Calculated properties

SbNS2Cl6 [Immm, No. 71]
functional: r2SCAN+D4
ΔHf: -0.52 eV per atom

AlCrO2(OH)2 [Pc, No. 7]
functional: GGA-PBE
net magnetic moment μ: 0.00 μ_B/atom

Ca2PdPt2Be [P43212, No. 96]
functional: r2SCAN meta-GGA
calculated bandgap: 0.00 eV

LiTaIrIn [F-43m]
functional: HSE06 hybrid DFT
calculated smallest direct band-gap energy Eg,dir: 1.97 eV

LiZn2AlTe4 [I-42m]
functional: DFT-LDA
ΔHf: -0.54 eV per atom

ZnGe5As2 [I-42d, No. 122], ISPIN = 1
functional: r2SCAN+rVV10
average volume per atom: 22.5 Å³ per atom

NaFe2AsN [Cmcm, No. 63], double counting: fixed, kelvin: 600
functional: PBEsol+DMFT at 600 K with a fixed double counting
DMFT magnetic-ion character of the band-edge states (lesser of the two edge values, 0 if there is no gap or a broad band defines it): 0.0 %

beryllium difluoride [F-43m, No. 216]
functional: GGA-PBE
net magnetic moment μ: 0.00 μ_B/atom

Hf2ZnGa [I4/mmm, No. 139]
functional: GGA-PBE
elastic shear modulus: 48 GPa
Young's modulus (Y): 127 GPa

magnesium disulfate [P21, No. 4]
functional: G0W0 from r2SCAN
smallest direct quasiparticle gap from G0W0 on top of r2SCAN: 10.10 eV
energy difference between the lowest direct and fundamental quasiparticle gaps (G₀W₀, r²SCAN starting point): 0.00 eV

full-Heusler Ir2MnSi
functional: GGA-PBE
density ρ: 14.21 g/cm^3
energy above the convex hull of competing phases: 160 meV per atom
energy of cohesion: 6.13 eV per atom
DOS(EF): 0.38 per eV per atom

Y2AlSi2 [Immm]
functional: GGA-PBE
density ρ: 4.24 g/cm^3
energy above the convex hull of competing phases: -14 meV per atom
energy of cohesion: 4.93 eV per atom
DOS(EF): 0.53 per eV per atom